crystal & symmetry & case & theory & result & lab value \\
\hline
PbCdS$_{2}$ & R3m & - & PBE & density 5.174 g/cm³; mean distance to the nearest neighbour 2.645 Å; lattice constant a 4.259 Å; lattice constant c 23.52 Å; mean distance from the S site to its first shell of neighbours 2.676 Å & - \\
TaHf$_{2}$ & Fd$\bar{3}$m & - & PBE & density 14.10 g/cm³; mean distance to the nearest neighbour 2.981 Å; lattice constant a 7.972 Å; mean distance from the Hf site to its 6 nearest neighbours 2.819 Å & - \\
ZrMoN$_{2}$ & P$\bar{6}$m2 & - & PBEsol & density 8.362 g/cm³; mean distance to the nearest neighbour 2.176 Å; lattice constant a 2.976 Å; lattice constant c 5.572 Å; mean distance from the Zr site to its 6 nearest neighbours 2.289 Å & - \\
Y$_{2}$Sc$_{2}$BN$_{5}$ & R3m & - & PBEsol & density 5.157 g/cm³; mean distance to the nearest neighbour 2.212 Å; lattice constant a 3.206 Å; lattice constant c 37.83 Å; mean distance from the B site to its 6 nearest neighbours 2.063 Å & - \\
CdSnSTe & P4/mmm & - & r²SCAN & density 6.120 g/cm³; mean distance to the nearest neighbour 2.879 Å; lattice constant a 4.292 Å; lattice constant c 5.758 Å; mean distance from the Cd site to its 6 nearest neighbours 2.983 Å & - \\
PbCaNb$_{2}$O$_{6}$ & P4/mmm & - & PBEsol & density 6.811 g/cm³; mean distance to the nearest neighbour 2.158 Å; lattice constant a 4.005 Å; lattice constant c 8.043 Å; mean distance from the Pb site to its 12 nearest neighbours 2.882 Å & - \\
ordered In$_{0.25}$Ga$_{0.25}$Sc$_{0.5}$N & P3m1 & - & PBEsol & density 4.984 g/cm³; mean distance to the nearest neighbour 2.043 Å; lattice constant a 3.438 Å; lattice constant c 10.75 Å; mean distance from the Sc site to its 4 nearest neighbours 2.077 Å & - \\
In$_{2}$AuBi & F$\bar{4}$3m & - & r²SCAN & density 10.38 g/cm³; mean distance to the nearest neighbour 3.208 Å; lattice constant a 7.408 Å; mean distance from the In site to its 8 nearest neighbours 3.208 Å & - \\
AlInP2 & P3m1 & - & PBEsol & density 4.003 g/cm³; mean distance to the nearest neighbour 2.433 Å; lattice constant a 3.889 Å; lattice constant c 19.36 Å; mean distance from the P site to its first shell of neighbours 2.517 Å & - \\
NbSiC$_{2}$ & P3m1 & P3m1 configuration, 38% heteroatomic pairs & PBEsol & density 4.961 g/cm³; mean distance to the nearest neighbour 1.957 Å; lattice constant a 3.198 Å; lattice constant c 21.92 Å & - \\
PbCdSSe & Pmm2 & - & PBE & density 6.519 g/cm³; mean distance to the nearest neighbour 2.742 Å; lattice constant a 4.320 Å; lattice constant b 5.746 Å; lattice constant c 4.419 Å; mean distance from the Cd site to its 2 nearest neighbours 2.566 Å & - \\
HfVH$_{3}$ & Cmcm & - & PBE & density 8.871 g/cm³; mean distance to the nearest neighbour 1.857 Å; lattice constant a 3.494 Å; lattice constant b 11.13 Å; lattice constant c 4.476 Å; mean distance from the Hf site to its 8 nearest neighbours 2.187 Å & - \\
TiZrMo4N6 & P3m1 & - & PBE & density 8.098 g/cm³; mean distance to the nearest neighbour 2.176 Å; lattice constant a 2.897 Å; lattice constant c 17.13 Å; mean distance from the Ti site to its 6 nearest neighbours 2.141 Å & - \\
YGaAlN$_{3}$ & Amm2 & - & PBEsol & density 5.479 g/cm³; mean distance to the nearest neighbour 2.060 Å; lattice constant a 4.349 Å; lattice constant b 4.485 Å; lattice constant c 14.15 Å; mean distance from the Ga site to its first shell of neighbours 2.187 Å & - \\
AlTaO$_{4}$ & P$\bar{4}$m2 & - & PBE & density 7.452 g/cm³; mean distance to the nearest neighbour 1.919 Å; lattice constant a 3.413 Å; lattice constant c 5.201 Å; mean distance from the Al site to its 4 nearest neighbours 1.920 Å & AlTaO4 (alumotantite, Pbcn): density = 7.47 g/cm³ \\
CuAl & Pm$\bar{3}$m & - & PBE & density 5.607 g/cm³; mean distance to the nearest neighbour 2.592 Å; lattice constant a 2.993 Å; mean distance from the Cu site to its 8 nearest neighbours 2.592 Å & CuAl (body-centered orthorhombic): density = 5.13 g/cm³ \\
AsSbI$_{6}$ & R3 & - & PBE+D3(BJ) & density 5.197 g/cm³; mean distance to the nearest neighbour 2.889 Å; lattice constant a 7.251 Å; lattice constant c 20.17 Å; mean distance from the As site to its 6 nearest neighbours 2.878 Å & - \\
NaLaHf2O6 & I-42m & - & PBE & density 7.501 g/cm³; mean distance to the nearest neighbour 2.183 Å; lattice constant a 5.716 Å; lattice constant c 8.331 Å; mean distance from the Hf site to its 6 nearest neighbours 2.089 Å & - \\
Ga$_{6}$N$_{5}$P & P3m1 & - & r²SCAN & density 5.665 g/cm³; mean distance to the nearest neighbour 1.982 Å; lattice constant a 3.285 Å; lattice constant c 16.29 Å; mean distance from the Ga site to its first shell of neighbours 1.982 Å & - \\
La2RuAlO6 & P4/mmm & - & LDA & density 7.458 g/cm³; mean distance to the nearest neighbour 2.042 Å; lattice constant a 3.826 Å; lattice constant c 7.634 Å; mean distance from the Ru site to its 6 nearest neighbours 1.938 Å & - \\
CuInBr$_{4}$ & P3m1 & - & PBE+D3(BJ) & density 5.324 g/cm³; mean distance to the nearest neighbour 2.742 Å; lattice constant a 3.877 Å; lattice constant c 11.93 Å; mean distance from the Cu site to its 6 nearest neighbours 2.629 Å & - \\
BaNb2O6 & P4/mmm & - & PBEsol & density 5.521 g/cm³; mean distance to the nearest neighbour 2.061 Å; lattice constant a 3.956 Å; lattice constant c 8.055 Å; mean distance from the Ba site to its 12 nearest neighbours 2.782 Å & BaNb2O6 (orthorhombic): density = 5.44 g/cm³ (298 K) \\
MgCd$_{2}$Te$_{3}$ & P3m1 & - & PBEsol & density 5.153 g/cm³; mean distance to the nearest neighbour 2.799 Å; lattice constant a 4.584 Å; lattice constant c 11.19 Å; mean distance from the Mg site to its 4 nearest neighbours 2.790 Å & - \\
zinc-blende CdS & - & +2% (001) biaxial strain & PBE & density 4.562 g/cm³; mean distance to the nearest neighbour 2.577 Å; shortest distance from S to its first shell of neighbours 2.577 Å; longest distance from S to its first shell of neighbours 2.577 Å; strain normal to the (001) plane -2.877 % & unstrained CdS (cubic, F-43m): density = 4.82 g/cm³ \\
Ru3RhN & Pm-3m & - & LDA & density 11.53 g/cm³; mean distance to the nearest neighbour 2.126 Å; lattice constant a 3.926 Å; mean distance from the Ru site to its 2 nearest neighbours 1.963 Å & - \\
SrCu$_{2}$TiSe$_{4}$ & Ama2 & - & PBE & density 4.878 g/cm³; mean distance to the nearest neighbour 2.529 Å; lattice constant a 10.92 Å; lattice constant b 10.91 Å; lattice constant c 6.610 Å; mean distance from the Ti site to its 4 nearest neighbours 2.422 Å & - \\
SrPbHf$_{2}$O$_{6}$ & P4/mmm & - & r²SCAN & density 8.848 g/cm³; mean distance to the nearest neighbour 2.229 Å; lattice constant a 4.124 Å; lattice constant c 8.252 Å; mean distance from the Hf site to its 6 nearest neighbours 2.063 Å & - \\
PbTiO2S & P4/mmm & - & PBE & density 6.742 g/cm³; mean distance to the nearest neighbour 2.251 Å; lattice constant a 3.969 Å; lattice constant c 4.988 Å; mean distance from the Ti site to its 4 nearest neighbours 1.985 Å & - \\
Sn & Immm & - & PBE & density 7.092 g/cm³; mean distance to the nearest neighbour 3.321 Å; lattice constant a 3.478 Å; lattice constant b 3.876 Å; lattice constant c 4.123 Å; shortest distance from Sn to another atom 3.321 Å & Sn (white, I41/amd): density = 7298 kg/m³, or 7.298 g/cm³ (293 K) \\
YGe2TaO6 & Fm-3m & - & LDA & density 6.277 g/cm³; mean distance to the nearest neighbour 2.149 Å; lattice constant a 8.147 Å; mean distance from the Y site to its 6 nearest neighbours 2.132 Å & - \\
Cd$_{3}$STe$_{2}$ & I4/mmm & - & r²SCAN & density 6.647 g/cm³; mean distance to the nearest neighbour 2.789 Å; lattice constant a 4.172 Å; lattice constant c 17.93 Å; mean distance from the Cd site to its 6 nearest neighbours 2.968 Å & - \\
ordered MgS$_{0.875}$Se$_{0.125}$ & P3m1 & - & LDA & density 2.322 g/cm³; mean distance to the nearest neighbour 2.427 Å; lattice constant a 3.983 Å; lattice constant c 25.91 Å; mean distance from the Mg site to its 4 nearest neighbours 2.436 Å & - \\